According to DFT (r2SCAN), Sn18MoHf36P17 (P-3m1, #164) has a G of 29 GPa and a modulus of elasticity in tension of 80 GPa.

According to r²SCAN+U, Mn4AgLi23Cl32 (C2/m, #12) has a G of 19 GPa and a modulus of elasticity in tension of 47 GPa.